Computed values

Calculations on MgZn6O7 (C2/m, No. 12) (uniaxial strain ε = -1.2% along [010]) with DFT-r2SCAN yield an electron effective mass of 0.24 mₑ.
With RPBE, we obtain for NaAg2PS4 (I-42m, No. 121) an electron effective mass of 0.30 mₑ.
With LDA+U, we obtain for Li2PbTiO4 (I-4m2, No. 119) (under 4 GPa) (remark: doubtful) an electron effective mass of 0.88 mₑ.
Calculations on Ga3PAs2 (P3m1) with DFT-PBE yield an electron effective mass of 0.04 mₑ.
With DFT-PBE, we obtain for KInTe2 (I4/mcm, No. 140) (biaxially strained by +4.5% in the (110) plane) an electron effective mass of 0.36 mₑ.
Calculations on La3NbO7 (Cmcm, No. 63) (under uniaxial strain of +2.4% in the [100] direction, other dimensions fixed) with DFT-PBEsol (remark: doubtful) yield an electron effective mass of 1.44 mₑ.
With DFT-PBEsol, we obtain for Bi4O3S3 (P2/m, No. 10) an electron effective mass of 0.24 mₑ.
With DFT (LDA), we obtain for wurtz-stannite Li2CdSnS4 (biaxially strained by +1.2% in the (001) plane) an electron effective mass of 0.24 mₑ.
With GFN1-xTB (tight binding), we obtain for GeSi5N8 (I-4, No. 82) (+3% (110) biaxial strain, out-of-plane dimension fixed) an electron effective mass of 0.80 mₑ.
Calculations on KBe2BO3F2 (R32, No. 155) (under 10 GPa) with DFT-PBEsol (remark: doubtful) yield an electron effective mass of 3.55 mₑ.
Calculations on ScCdInO4 (Imma) (+1.5% uniaxial strain along [100]) with DFT-PBE yield an electron effective mass of 0.26 mₑ.
With DFT-PBEsol, we obtain for SnGe2C3 (Cc, No. 9) (P1 ordering) an electron effective mass of 0.32 mₑ.
Calculations on GeSiO4 (Imm2, No. 44) with DFT-r2SCAN yield an electron effective mass of 0.59 mₑ.
With DFT-r2SCAN, we obtain for Sr3Hf2ZrO9 (P4/mmm, No. 123) (biaxially strained by +1.5% in the (001) plane) an electron effective mass of 0.55 mₑ.
Calculations on SrBaTi2O6 (P4/mmm, No. 123) (+2% (001) biaxial strain, out-of-plane dimension fixed) with r2SCAN+D3(BJ) yield an electron effective mass of 0.65 mₑ.
With DFT-PBEsol, we obtain for a free-standing 2D crystal of In5GaSe6 (biaxial strain ε_∥ = +0.75%) an electron effective mass of 0.17 mₑ.